Calculated properties

* MgCd2ZnTe4 (space group Cm): DFT-PBEsol average distance from the Te site to its 4 nearest neighbors 2.764 Å